First-principles data

Q: What does PBE0-D3(BJ)//ωB97X-D3(BJ) give for gaseous SeH⁺ (triplet, cation of: selenium monohydride) (remark: the singlet is spin-contaminated, so the true gap is probably about twice this)?
A: The singlet energy relative to the triplet (without ZPE) is 0.44 eV.

Task: estimate the PBE0-D3(BJ)//ωB97X-D3(BJ) result for gaseous WCl3⁺ (triplet, cation of: tungsten trichloride) (remark: the singlet is spin-contaminated, so the true gap may differ much; a ground state's spin is unsure).
Answer: singlet energy relative to the triplet (without ZPE) 0.13 eV

Q: What does r2SCAN-D4//ωB97X-D3(BJ) give for gaseous Sc(MeCp) (name: (methylcyclopentadienyl)scandium) (remark: the singlet is spin-contaminated, so the true gap is probably about twice this)?
A: The singlet energy relative to the triplet (without ZPE) is 0.19 eV.

Task: estimate the r2SCAN-D4//ωB97X-D3(BJ) result for gaseous ZrFCl (name: chlorofluorozirconium) (remark: the singlet is spin-contaminated, so the true gap is probably about twice this).
Answer: singlet energy relative to the triplet (without ZPE) 0.16 eV

Task: estimate the B2GP-PLYP-D3(BJ)//ωB97X-D3(BJ) result for gaseous WF4Cl⁻ (triplet, anion of: chlorotetrafluorotungsten) (remark: the singlet is spin-contaminated, so the true gap is probably about twice this).
Answer: singlet energy relative to the triplet (without ZPE) 0.44 eV

Task: estimate the r2SCAN-D4//ωB97X-D3(BJ) result for gaseous As(SiH3) (name: (silyl)arsenic) (remark: the singlet is spin-contaminated, so the true gap is probably about twice this).
Answer: singlet energy relative to the triplet (without ZPE) 0.29 eV

Task: estimate the PBE0-D3(BJ)//ωB97X-D3(BJ) result for gaseous Pd(OH)2 (name: dihydroxopalladium) (remark: the singlet is spin-contaminated, so the true gap is probably about twice this).
Answer: singlet energy relative to the triplet (without ZPE) 0.15 eV

Q: What does r2SCAN-D4//ωB97X-D3(BJ) give for gaseous Zr(NMe2)⁺ (triplet, rearranged, cation of: (dimethylamido)zirconium) (remark: the singlet is spin-contaminated, so the true gap is probably about twice this)?
A: The singlet energy relative to the triplet (without ZPE) is 0.22 eV.

Task: estimate the r2SCAN-D4//ωB97X-D3(BJ) result for gaseous Mn(MeCp)(CO)2 (name: dicarbonyl(methylcyclopentadienyl)manganese) (remark: a ground state's spin is unsure).
Answer: singlet energy relative to the triplet (without ZPE) 0.14 eV

Q: What does PBE0-D3(BJ)//ωB97X-D3(BJ) give for gaseous IrMe2⁺ (triplet, cation of: dimethyliridium) (remark: the singlet is spin-contaminated, so the true gap is probably about twice this)?
A: The singlet energy relative to the triplet (without ZPE) is 0.25 eV.

Task: estimate the B2GP-PLYP-D3(BJ)//ωB97X-D3(BJ) result for gaseous Fe(CO)3 (name: tricarbonyliron) (remark: the singlet is spin-contaminated, so the true gap is probably about twice this; spin-contaminated).
Answer: singlet energy relative to the triplet (without ZPE) 0.43 eV

Q: What does r2SCAN-D4//ωB97X-D3(BJ) give for gaseous PdI⁺ (triplet, cation of: palladium monoiodide) (remark: the singlet is spin-contaminated, so the true gap is probably about twice this; a ground state's spin is unsure)?
A: The singlet energy relative to the triplet (without ZPE) is 0.11 eV.

Task: estimate the B2GP-PLYP-D3(BJ)//ωB97X-D3(BJ) result for gaseous V(O)Me (name: methyloxovanadium) (remark: the singlet is spin-contaminated, so the true gap is probably about twice this).
Answer: singlet energy relative to the triplet (without ZPE) 0.35 eV

Task: estimate the r2SCAN-D4//ωB97X-D3(BJ) result for gaseous Bi(OH) (name: hydroxobismuth) (remark: the singlet is spin-contaminated, so the true gap is probably about twice this).
Answer: singlet energy relative to the triplet (without ZPE) 0.28 eV

Task: estimate the B2GP-PLYP-D3(BJ)//ωB97X-D3(BJ) result for gaseous MoCl4(NEtMe)⁻ (triplet, anion of: tetrachloro(ethylmethylamido)molybdenum) (remark: the singlet is spin-contaminated, so the true gap is probably about twice this).
Answer: singlet energy relative to the triplet (without ZPE) 0.36 eV

Q: What does B2GP-PLYP-D3(BJ)//ωB97X-D3(BJ) give for gaseous NiH⁺ (triplet, cation of: nickel monohydride) (remark: the singlet is spin-contaminated, so the true gap may differ much)?
A: The singlet energy relative to the triplet (without ZPE) is 0.58 eV.

Task: estimate the ωB97M-V//ωB97X-D3(BJ) result for gaseous Rh(NH2) (name: amidorhodium) (remark: the singlet is spin-contaminated, so the true gap is probably about twice this).
Answer: singlet energy relative to the triplet (without ZPE) 0.22 eV

Q: What does B2GP-PLYP-D3(BJ)//ωB97X-D3(BJ) give for gaseous TiCp(NH2)2⁻ (triplet, anion of: diamido(cyclopentadienyl)titanium) (remark: the singlet is spin-contaminated, so the true gap may differ much)?
A: The singlet energy relative to the triplet (without ZPE) is 0.21 eV.

Task: estimate the r2SCAN-D4//ωB97X-D3(BJ) result for gaseous WS2 (name: tungsten disulfide) (remark: the singlet is spin-contaminated, so the true gap may differ much; a ground state's spin is unsure).
Answer: singlet energy relative to the triplet (without ZPE) 0.11 eV

Task: estimate the PBE0-D3(BJ)//ωB97X-D3(BJ) result for gaseous RuOBr3⁺ (triplet, cation of: tribromooxoruthenium) (remark: the singlet is spin-contaminated, so the true gap is probably about twice this).
Answer: singlet energy relative to the triplet (without ZPE) 0.19 eV

Q: What does r2SCAN-D4//ωB97X-D3(BJ) give for gaseous CoI(CO)3 (name: tricarbonyliodocobalt) (remark: a ground state's spin is unsure)?
A: The singlet energy relative to the triplet (without ZPE) is 0.16 eV.

Q: What does B2GP-PLYP-D3(BJ)//ωB97X-D3(BJ) give for gaseous WI5⁻ (triplet, anion of: tungsten pentaiodide) (remark: the singlet is spin-contaminated, so the true gap is probably about twice this)?
A: The singlet energy relative to the triplet (without ZPE) is 0.31 eV.

Q: What does r2SCAN-D4//ωB97X-D3(BJ) give for gaseous IrF(NH2)⁺ (triplet, cation of: amidofluoroiridium) (remark: the singlet is spin-contaminated, so the true gap is probably about twice this)?
A: The singlet energy relative to the triplet (without ZPE) is 0.21 eV.

Q: What does r2SCAN-D4//ωB97X-D3(BJ) give for gaseous ZrCp(OH) (name: (cyclopentadienyl)(hydroxo)zirconium) (remark: the singlet is spin-contaminated, so the true gap is probably about twice this)?
A: The singlet energy relative to the triplet (without ZPE) is 0.15 eV.